Simulation summary

crystal; system; theory; remark; result
free pair of neutral silicon and chromium atoms; lowest-energy electronic solution found, vs. two non-interacting atoms; scalar-relativistic CCSD(T); not checked against measurements; "interaction energy (1.8 Å apart) 0.416 eV; interaction energy (2 Å apart) -0.752 eV"
P* on Si-terminated tetragonal MoSi₂(112); -; rev-vdW-DF2; the surface itself rearranges; "shortest bond from adsorbate P to surface Si 2.20 Å; shortest bond from adsorbate P to surface Mo 2.62 Å"